Computed values

r²SCAN run on Li2CdSnS4 in Pmn2_1 finished: max. phonon frequency = 418 cm⁻¹, zone-center wavenumber ν_LO of the highest longitudinal mode = 418 cm⁻¹, average phonon wavenumber = 229 cm⁻¹, Debye characteristic temperature from the first moment of the phonon spectrum = 440 K, largest frequency gap in the phonon band structure = 49 cm⁻¹, E_ZPE = 42.7 meV/atom
r²SCAN run on rubidium chlorate in R3m finished: mean onsite force constant of the rubidium atoms = 30 N/m, mean onsite force constant of the chlorine atoms = 802 N/m, mean onsite force constant of the oxygen atoms = 266 N/m